a free-standing (110) film of 8 cation layers cut from monoclinic (P21/c) HfO2, with 1 HF taken up on each face per 38 Å² cell
functional: LDA on r2SCAN+rVV10 geometries
remark: not checked against measurements
specific surface energy (mean of both faces, relative to the crystal and free HF at 0 K): 0.61 J m⁻²
energy measured from the monoclinic (P21/c) bulk and a reservoir of free HF at 0 K: 181.6 meV per cation
adsorption energy per HF relative to the bare film (negative if favorable): -2.610 eV

free-standing (010)-cut slab of Pbca TiO2 (brookite) containing 3 layers of metal atoms, indices in the a, b, c = 9.2, 5.4, 5.1 Å setting, adsorbate-free
functional: r2SCAN+rVV10
remark: not checked against measurements
specific surface energy (mean of both faces): 1.24 J m⁻²
magnitude of the vacuum-level step across the film: 0.00 eV

a free-standing (11-20) film of 6 cation layers cut from α (corundum, R-3c) Al2O3, indexed on a 4.8 × 4.8 × 13.0 Å cell, with 2 × (O replaced by 2 F) on each face per 36 Å² cell
functional: r2SCAN+rVV10
remark: not checked against measurements
specific surface energy (mean of both faces, relative to the crystal and free HF and H2O at 0 K): 0.08 J m⁻²
energy relative to the bulk α (corundum, R-3c) phase and free HF and H2O at 0 K: 14.1 meV per cation
ΔE per O → 2 F exchange vs. the bare slab (HF in, H2O out, negative if favorable): -2.726 eV
magnitude of the vacuum-level step across the film: 0.00 eV
ionization energy shift with respect to the bare film (referenced to the bulk band edge, average of both faces): 0.81 eV

vacuum-separated ZrO2 (101) slab containing 2 cation planes and constructed from the tetragonal structure (space group P42/nmc), indices in the a, b, c = 3.6, 3.6, 5.2 Å setting, adsorbate-free
functional: r2SCAN on r2SCAN+rVV10 geometries
remark: not checked against measurements
specific surface energy (mean of both faces): 1.18 J m⁻²
E − E(bulk monoclinic P21/c): 918.2 meV per cation
parent bulk phase energy with the monoclinic (P21/c) bulk set to zero: 79.8 meV per cation
magnitude of the vacuum-level step across the film: 0.00 eV

free-standing Hf0.5Zr0.5O2 slab (parent phase: polar orthorhombic Pca21, orientation: (001), cation layers: 12), polar axis along c, alternating Hf and Zr planes, 1 OH⁻ adsorbed on the positive surface and 1 H⁺ on the negative surface per 26 Å² cell
functional: r2SCAN on r2SCAN+rVV10 geometries
remark: not checked against measurements
specific surface energy (mean of both faces, relative to the crystal and free H2O at 0 K): 1.29 J m⁻²
energy measured from the monoclinic (P21/c) bulk and a reservoir of free H2O at 0 K: 232.7 meV per cation
parent bulk phase energy with the monoclinic (P21/c) bulk set to zero: 55.3 meV per cation

Mo3Al [Pm-3n], (210) surface, outer planes as cut: Mo/AlMo4/Mo/Al at depths of 0.0/0.6/1.1/1.7 Å
functional: r2SCAN+rVV10//rev-vdW-DF2
remark: not checked against measurements
specific surface energy (at mid-range chemical potentials): 3.48 J m⁻²

(001) CuAl surface [#12], outer planes as cut: Cu/Cu/Al/Al at depths of 0.0/0.1/1.3/1.5 Å, axes: 12.1 × 4.1 × 6.9 Å
functional: optB88-vdW//rev-vdW-DF2
remark: not checked against measurements
specific surface energy (at mid-range chemical potentials): 1.60 J m⁻²

(010) scandium monosilicide surface [#63], outer planes as cut: Sc/Sc/Si/Si at depths of 0.0/2.2/2.8/4.4 Å, axes: 4.0 × 9.9 × 3.7 Å
functional: optB88-vdW//rev-vdW-DF2
remark: not checked against measurements
specific surface energy (at mid-range chemical potentials): 2.83 J m⁻²

a free-standing (001) film of 6 cation layers cut from β (C2/m) Ga2O3, indexed on a 12.2 × 3.0 × 5.8 Å cell, 2×1 cell, with 4 HF taken up on each face per 37 Å² cell
functional: r2SCAN on r2SCAN+rVV10 geometries
remark: not checked against measurements
specific surface energy (mean of both faces, relative to the crystal and free HF at 0 K): -0.96 J m⁻²
energy relative to the bulk β (C2/m) phase and free HF at 0 K: -185.7 meV per cation
adsorption energy per HF relative to the bare film (negative if favorable): -1.495 eV

freestanding GaN thin film with (10-10) orientation and 8 cation layers derived from the wurtzite structure (P63mc), clean slab
functional: r2SCAN on r2SCAN+rVV10 geometries
remark: not checked against measurements
specific surface energy (mean of both faces): 1.88 J m⁻²
energy referenced to the bulk hexagonal wurtzite (P63mc) crystal: 241.8 meV per cation
magnitude of the vacuum-level step across the film: 0.00 eV

(100) pentamolybdenum trisilicide surface [#140], outer planes as cut: Mo2/Mo2Si2/Mo2/Si2 at depths of 0.0/0.7/1.5/2.4 Å, axes: 9.7 × 9.7 × 4.9 Å
functional: rev-vdW-DF2
remark: not checked against measurements
specific surface energy (at mid-range chemical potentials): 3.11 J m⁻²
specific surface energy (Si-poor limit): 3.09 J m⁻²
specific surface energy (Si-rich limit): 3.14 J m⁻²

a free-standing (0001) film of 5 cation layers cut from layered hexagonal (P63/mmc) ZnO, indexed on a 3.4 × 3.4 × 4.4 Å cell, bare
functional: r2SCAN+rVV10
remark: not checked against measurements
specific surface energy (mean of both faces): 0.74 J m⁻²
energy referenced to the bulk hexagonal wurtzite (P63mc) crystal: 293.2 meV per cation
energy of the crystal that it was cut from relative to the bulk wurtzite (P63mc) phase: 106.9 meV per cation
magnitude of the vacuum-level step across the film: 0.00 eV

(111) Rh2Si surface [#62], outer planes as cut: Si/Si/Rh/Rh at depths of 0.0/0.2/0.3/0.5 Å, axes: 5.5 × 3.9 × 7.4 Å
functional: RPBE//rev-vdW-DF2
remark: not checked against measurements
specific surface energy (at mid-range chemical potentials): 1.85 J m⁻²

(102) platinum silicide surface [#62], outer planes as cut: Si/Pt/Si2/Pt at depths of 0.0/0.1/0.4/0.7 Å, axes: 5.7 × 3.6 × 6.0 Å
functional: optB88-vdW//rev-vdW-DF2
remark: not checked against measurements
specific surface energy (at mid-range chemical potentials): 1.51 J m⁻²

(011) dinickel silicide surface [#62], outer planes as cut: Ni2/Si2/Si2/Ni2 at depths of 0.0/0.2/1.1/1.2 Å, axes: 5.0 × 3.7 × 7.0 Å
functional: r2SCAN+rVV10//rev-vdW-DF2
remark: not checked against measurements
specific surface energy (at mid-range chemical potentials): 2.57 J m⁻²

(10-10) palladium silicide surface [#189], outer planes as cut: Si/Pd/Pd2Si/Pd at depths of 0.0/0.4/1.9/3.4 Å
functional: optB88-vdW//rev-vdW-DF2
remark: not checked against measurements
specific surface energy (at mid-range chemical potentials): 1.79 J m⁻²

(100) zirconium disilicide surface [#63], axes: 3.7 × 14.8 × 3.7 Å
functional: r2SCAN+rVV10//rev-vdW-DF2
remark: not checked against measurements
specific surface energy: 2.16 J m⁻²

(011) hafnium monosilicide surface [#62], outer planes as cut: Si2/Hf2/Hf2/Si2 at depths of 0.0/0.8/1.6/2.4 Å, axes: 6.9 × 3.8 × 5.2 Å
functional: optB88-vdW//rev-vdW-DF2
remark: not checked against measurements
specific surface energy: 2.03 J m⁻²

PdAl [P213], (110) surface, outer planes as cut: Pd/Pd/AlPd/Al at depths of 0.0/0.3/1.0/1.7 Å
functional: r2SCAN+rVV10//rev-vdW-DF2
remark: not checked against measurements
specific surface energy (at mid-range chemical potentials): 2.34 J m⁻²